First-principles data

Compound, Method, Remark, Result
film of Sm2O2Te(102) (I4/mmm) on NdSF(001) (P4/nmm), r²SCAN+rVV10, -, interfacial work of separation 0.92 J m-2; shortest interatomic distance across the interface 2.40 Å; interfacial dipole shift -1.36 eV
film of YScO3(001) (Pnma) on Ta(110) (Im-3m), r²SCAN+rVV10, this method missed its lab check, out-of-plane static permittivity of the film's bulk crystal 23.9; surface-normal component of the film material's bulk electronic dielectric tensor 4.44
crystalline Ta3WC4 on amorphous Al2O3, r²SCAN with HSE06 band edges, a learned potential made the glass; doubtful, hole injection barrier 4.521 eV
F-43m GaN(110) on R-3m Ba3As2O8(01-12), r²SCAN+rVV10, -, interfacial work of separation 1.13 J m-2; shortest interatomic distance across the interface 1.95 Å; interfacial dipole shift 2.06 eV
film of Ti2AlC(0001) (P6_3/mmc) on KHgF3(110) (Pm-3m), r²SCAN+rVV10, -, shortest interatomic distance across the interface 2.08 Å; interfacial dipole shift 0.04 eV
Ta2N(0001) (P-31m) on a Sc2O2S(0001) (P6_3/mmc) substrate, r²SCAN+rVV10 with HSE06 band edges, this method failed a lab check: a barrier's change between two metals on one substrate, electron injection barrier 0.67 eV; hole injection barrier 2.57 eV
P-31m Ta2N(10-10) on Pmc21 ScAlN2(010) [wurtzite (10-10)], r²SCAN+rVV10, this method failed a lab check: work of separation, interfacial work of separation 2.39 J m-2
crystalline IrV on amorphous ZrO2 with 7 O/nm² between them, r²SCAN with HSE06 band edges, a learned potential made the glass; doubtful, hole injection barrier 3.086 eV